crystal  case  functional  remark  result
Ga substituting for one Ti atom at a depth of 3.1 Å in Si/Ti-terminated TiSi(210)  lattice parameters b < c < a, Ga relaxed off-site  RPBE on rescaled rev-vdW-DF2 geometries  the same calculation in rev-vdW-DF2 missed its lab check on pure metals  substitutional impurity formation energy (μ_Ga set by gaseous GaH₃ minus 3/2 H₂, μ_Ti by bulk solid Ti) 1.84 eV; segregation energy relative to the equivalent site 5.1 Å below the surface (negative if this site is favored) -0.46 eV
one Ir atom filling a single Co vacancy 3.0 Å beneath the Co/Si-terminated (100) facet of CoSi  -  BEEF-vdW on rescaled rev-vdW-DF2 geometries  the same calculation in rev-vdW-DF2 missed its lab check on pure metals; the clean slab may be magnetic  Ir-for-Co substitutional energy E_subst (reference states: pure solid Ir, pure ferromagnetic solid Co) 0.15 eV
Sc substituting for one N atom 4.3 Å below the (100) surface of TiN  Sc moves off-site on relaxation  rev-vdW-DF2  this method missed its lab check on pure metals  defect formation energy of substitutional Sc at N site, referenced to elemental solid Sc and gaseous NH₃ minus 3/2 H₂ 9.83 eV
K atom occupying an Ni site in amorphous Ni₅₀Ta₅₀  avg. over sites  PBEsol on r²SCAN geometries  not checked against measurements; a learned potential made the glass; only 2 sites gave a value  E_sub with μ_K and μ_Ni set to the bulk elements 6.19 eV
one Sc solute atom at a substitutional site 4.0 Å under the FM Ni(111) surface  -  rev-vdW-DF2  this method missed its lab check on pure metals  Sc-for-Ni substitutional energy E_subst (reference states: pure solid Sc, pure ferromagnetic solid Ni) -1.03 eV
La atom occupying an Zr site in amorphous Ni₅₀Zr₅₀  avg. over sites  RPBE on r²SCAN geometries  not checked against measurements; a learned potential made the glass; only 2 sites gave a value  E_sub with μ_La and μ_Zr set to the bulk elements 0.86 eV
substitutional W on the Ta site 0.6 Å below the N-terminated ε-TaN(101̄1) surface  -  RPBE on rescaled rev-vdW-DF2 geometries  the same calculation in rev-vdW-DF2 missed its lab check on pure metals  W-for-Ta substitution energy vs. solid tungsten and tantalum 1.52 eV; segregation energy relative to the equivalent site 3.7 Å below the surface (negative if this site is favored) -0.67 eV
I in place of one Si atom 0.5 Å below the Si/Ti-terminated C54-TiSi2(131) surface  axes a < b < c, I relaxes off the site  r²SCAN+rVV10 on rescaled rev-vdW-DF2 geometries  the same calculation in rev-vdW-DF2 missed its lab check on pure metals; metastable, as the impurity lies lower away from the site  formation energy of substitutional I on the Si site relative to HI(g) − 1/2 H₂(g) and Si(s) -0.15 eV; segregation energy relative to the equivalent site 4.6 Å below the surface (negative if this site is favored) -2.51 eV
Ag substituting for one Si atom at a depth of 2.3 Å in Mo/Si-terminated tetragonal MoSi₂(110)  -  BEEF-vdW on rescaled rev-vdW-DF2 geometries  the same calculation in rev-vdW-DF2 missed its lab check on pure metals  Ag-for-Si substitution energy vs. solid silver and silicon 3.30 eV
Nb in place of one Co atom 4.1 Å below the Al/Co-terminated CoAl(110) surface  -  RPBE on rescaled rev-vdW-DF2 geometries  the same calculation in rev-vdW-DF2 missed its lab check on pure metals  Nb-for-Co substitutional energy E_subst (reference states: pure solid Nb, pure ferromagnetic solid Co) 2.53 eV
P atom occupying an Ta site in amorphous Cu₅₀Ta₅₀  avg. over sites  r²SCAN  not checked against measurements; a learned potential made the glass; only 2 sites gave a value  E_sub with μ_P and μ_Ta set to the bulk elements -1.02 eV
substitutional As atom in the top layer of Ru(101̄1)  -  RPBE on rescaled rev-vdW-DF2 geometries  the same calculation in rev-vdW-DF2 missed its lab check on pure metals  substitutional impurity formation energy (μ_As set by gaseous AsH₃ minus 3/2 H₂, μ_Ru by bulk solid Ru) -2.02 eV; segregation energy relative to the equivalent site 4.4 Å below the surface (negative if this site is favored) -2.46 eV
substitutional H at a lattice site 2.2 Å below the stepped Ir(211) surface  H against the vacancy wall, formation of the vacancy counted  RPBE on rescaled rev-vdW-DF2 geometries  the same calculation in rev-vdW-DF2 missed its lab check on pure metals; metastable, as the impurity lies lower away from the site  substitutional formation energy of H on the Ir site relative to ½ H₂(g) and bulk Ir 1.19 eV; segregation energy relative to the equivalent site 4.6 Å below the surface (negative if this site is favored) -0.72 eV
Bi atom occupying an Pd site in amorphous Pd₈₀Si₂₀  avg. over sites  PBEsol on r²SCAN geometries  not checked against measurements; a learned potential made the glass  E_sub with μ_Bi and μ_Pd set to the bulk elements 0.84 eV
Ru_Al in RuAl(110) (Al/Ru termination, site depth 2.1 Å)  -  BEEF-vdW on rescaled rev-vdW-DF2 geometries  the same calculation in rev-vdW-DF2 missed its lab check on pure metals; magnetic, but relaxed without spin  Ru-for-Al substitution energy vs. solid ruthenium and aluminum 2.21 eV
Au atom occupying an Ti site in amorphous TiB₂  avg. over sites  r²SCAN  not checked against measurements; a learned potential made the glass  E_sub with μ_Au and μ_Ti set to the bulk elements 3.28 eV